First-principles data

r2SCAN+D3(BJ) predicts that Pt₅S₃Se₅Te₂ (P3m1) (under biaxial strain of -2% in the (0001) plane) has a V/N of 21.1 Å3/atom.

HSE predicts that ZnNiPdLa (R3m) has a bulk elastic modulus of 81 GPa.

PBEsol+U+SOC predicts that SnPdPr (P6̄2m) has a total magnetic moment per atom of 0.69 μB/atom.

r2SCAN+SOC predicts that PdRhTi₄ (P4/mmm) has a V/N of 15.6 Å3/atom.